Simulation summary

When a Ga atom (with a share of the trapped electrons; neighbours O at 1.86, 1.87 and 1.92 Å; nearest metal Ga at 2.62 Å; 1.56 Å from the defect) at an O vacancy (charge 0; the missing O was bonded to 3 Ga and 1 Zn; nearest metals Ga at 1.6 Å, Ga at 1.7 Å, Ga at 2.1 Å, Zn at 2.4 Å and Ga at 3.1 Å) in amorphous Ga-Zn oxide (Ga:Zn = 1:2) is calculated with r2SCAN (remark: a learned potential made the glass), the gain of s electrons in the atom's sphere (relative to the same atom without the defect) is 0.07.